Calculated properties

AlSeF (P-6m2, no. 187) | r2SCAN+rVV10 | formation energy -1.98 eV/atom
CsRbPb2F6 (Pmc21) | DFT-r2SCAN | volume 21.4 Å³/atom
ordered Hf₀.₅Zr₀.₅H₃ (Pm-3, no. 200) | DFT-r2SCAN | net magnetic moment 0.00 μB/atom
ScBiS₃ (Pnma, no. 62) | DFT-r2SCAN | volume 22.5 Å³/atom
PtCaH₃ (Pm-3m, no. 221) | DFT-r2SCAN | net magnetic moment 0.00 μB/atom
sulvanite NbCu₃Se₄ (P-43m, no. 215) | r2SCAN, of the electrons alone | refractive index 2.636 | birefringence 0.000
ScAgP₂S₆ (P-31c, no. 163) | r2SCAN, of the electrons alone, at long wavelengths | birefringence 0.517 | refractive index 2.479
AgPtY₂ (Fm-3m, no. 225) | DFT-PBEsol | density 9.26 g/cm³ | states at Fermi level 0.67 per eV per atom
Li₂NaPH₂ (P2₁/m, no. 11) | r2SCAN+rVV10 | net magnetic moment 0.00 μB/atom
InMg₂Li₂ (R3m, no. 160), spin polarization neglected | DFT-r2SCAN | volume 19.6 Å³/atom
BiBaPo₂Te (P4/nmm, no. 129) | rev-vdW-DF2 | net magnetic moment 0.00 μB/atom
ZnCs₂F₄ (I4/mmm, no. 139) | DD-r2SCANH with spin-orbit coupling | calculated band gap 9.95 eV
Fe2P-type Pt₂Ge | DFT-r2SCAN | volume 15.5 Å³/atom
V₂TiUO₁₀ (C2/c, no. 15) | DFT-r2SCAN | net magnetic moment 0.00 μB/atom
PtSbSe (P213) | linear response in PBEsol | electron-phonon coupling λ 0.47
NdTaO4 (Cmc21) | DFT-HSE06 (remark: 4f levels left out) | calculated band gap 5.07 eV
Li2PdSi (F-43m) | r2SCAN, from the optical spectrum | plasma energy of the free electrons 7.63 eV
Sn₂SeI₂ (P-3m1, no. 164) | DFT-r2SCAN | electronic permittivity 10.12
RePbO₄I (R3, no. 146) | r2SCAN, static, by perturbation theory | powder-averaged static d 18.04 pm/V | largest static d for like polarisations 27.29 pm/V
Pt3HgIn2 (P6/mmm) | r2SCAN+rVV10 | density 13.84 g/cm³ | energy above competing phases 68 meV/atom | cohesive energy 4.48 eV/atom | states at Fermi level 0.34 per eV per atom
SnGe4Te5 (R3m), temperature: 600, bands: hse06 | Boltzmann transport with scattering in proportion to the density of states (r2SCAN's bands fitted to HSE06's, with spin-orbit coupling) | Seebeck coefficient without doping at 600 K, with scattering in proportion to the density of states -168 μV/K
AgBaO₂ (P4₂/mmc, no. 131) | DFT-r2SCAN | energy above competing phases 49 meV/atom | states at Fermi level 0.10 per eV per atom
TiLi₂S₃ (Imm2, no. 44) | r2SCAN+rVV10 | volume 16.4 Å³/atom
Ti₂NH (P3m1, no. 156) | DFT-r2SCAN | density 4.78 g/cm³ | energy above competing phases -52 meV/atom | cohesive energy 5.43 eV/atom | states at Fermi level 0.25 per eV per atom
TlY₂Ge₂ (P4/mbm, no. 127) | DFT-r2SCAN | net magnetic moment 0.00 μB/atom
AgHCO₃ (P-1, no. 2) | r2SCAN+D4 | net magnetic moment 0.00 μB/atom
Mo₃KS₆ (P-62m, no. 189) | r2SCAN+rVV10 | volume 21.9 Å³/atom
Li2PdGe (F-43m) | r2SCAN with the coupling to phonons | Sommerfeld coefficient γ in r2SCAN 4.68 mJ/(mol K²)
Pt₄Y₅ (P4₁2₁2, no. 92) | DFT-r2SCAN | volume 23.1 Å³/atom
ordered Ta₀.₅Nb₀.₅Re (Fm-3m, no. 225) | DFT-r2SCAN | calculated band gap 0.00 eV
spinel CdLu₂S₄ | DFT-r2SCAN | mean lattice thermal conductivity with one isotope of each element at 300 K by the Boltzmann equation in r2SCAN 7.38 W/(m K) | share of the heat-carrying phonons' scattering that is by four-phonon collisions at 300 K by the Boltzmann equation in r2SCAN 9 %
AgLa2SCl5 (Pm), temperature: 300 | Boltzmann equation in PET-MAD, on a structure that the potential relaxed and DFT didn't | mean lattice thermal conductivity at 300 K by the Boltzmann equation in a learned potential 0.89 W/(m K) | lattice thermal conductivity in its best direction at 300 K by the Boltzmann equation in a learned potential 1.22 W/(m K) | lattice thermal conductivity in its worst direction at 300 K by the Boltzmann equation in a learned potential 0.63 W/(m K) | ratio of the best direction's lattice thermal conductivity to the worst's at 300 K by the Boltzmann equation in a learned potential 1.92 | mean lattice thermal conductivity with one isotope of each element at 300 K by the Boltzmann equation in a learned potential 0.89 W/(m K) | mean width of the phonons, as a share of their frequency, at 300 K by the Boltzmann equation in a learned potential 6.1 %